[r2SCAN] Ta2NbSi (tantalum niobium silicide) (space group Ama2): volume = 17 Å³ per atom
[r²SCAN+SOC] Ti3GaC (titanium gallium carbide) (space group Cmcm), ε_[001] = -1.6%, uniaxial: volume = 14 Å³ per atom
[r2SCAN] ordered Al0.5Ga0.5P0.75As0.25 (space group P3m1): lattice constant a = 3.888 Å, lattice constant c = 12.82 Å, density = 3.574 g/cm³, mean distance to the nearest neighbour = 2.380 Å
[PET-MAD-S 1.6 (machine-learned potential)] ordered Mg0.4Cd0.2Zn0.4O (space group R-3m), ε_[1-100] = +0.75%, uniaxial: energy relative to the unstrained cell = 0.399 meV/atom, uniaxial stress, positive in tension = 1.629 GPa
[r2SCAN] ordered Sc0.25Ga0.25Al0.5N (space group Cmmm), under uniaxial strain of +1.5% in the [100] direction, other dimensions fixed: lowest optical phonon at the zone centre (negative if imaginary) = 171.2 cm⁻¹
[r²SCAN+D3(BJ)-ATM] AgCdGeNaSe4 (space group I-4) (remark: doubtful: it includes the strain energy of another functional's geometry): formation energy = -0.6 eV per atom
[SCAN+rVV10] Ti-In-Bi compound Ti6InBi (space group P-6m2): formation energy = -0.2 eV per atom
[MACE-MPA-0 (machine-learned potential)] ordered HgS0.5Te0.5 (space group R3m): volume = 32 Å³ per atom
[PBEsol] Cs2I2K2O (space group I4/mmm): mean electronic relative permittivity = 3.150, long-wavelength refractive index (mean over directions) = 1.775
[vdW-DF3-opt2] ordered Ta0.5Nb1.5Se (space group P4mm), -1.5% biaxial strain parallel to (001): volume = 18 Å³ per atom
[r2SCAN] HfMo3CN3 (space group Amm2): density = 10.04 g/cm³, mean distance to the nearest neighbour = 2.150 Å, lattice constant a = 2.996 Å, lattice constant b = 6.029 Å, lattice constant c = 9.527 Å, mean distance from the Mo site to its 6 nearest neighbours = 2.219 Å
[N12] Sc2InYN4 (scandium indium yttrium nitride) (space group P2/m): transverse speed of sound in a polycrystal = 4.528 km/s, elastic Debye temperature = 649.8 K
[r²SCAN+D3(BJ)] zirconium diselenide (space group R-3m): lowest optical phonon at the zone centre (negative if imaginary) = 20.43 cm⁻¹
[r2SCAN] Lu3FeSb (lutetium iron antimonide) (space group Pm-3m): elastic Debye temperature = 186.9 K
[r2SCAN] ordered Hf0.5Zr0.5Ni2B2 (space group Cmmm) (remark: without LO-TO splitting): highest zone-center phonon = 691 cm⁻¹
[PET-OMat-S (machine-learned potential)] BaIn2P2 (barium indium phosphide) (space group R-3m): elastic constant C44 = 31.80 GPa, Poisson's ratio (Hill average) = 0.230, longitudinal speed of sound in a polycrystal = 4.161 km/s, transverse speed of sound in a polycrystal = 2.466 km/s, elastic Debye temperature = 265.4 K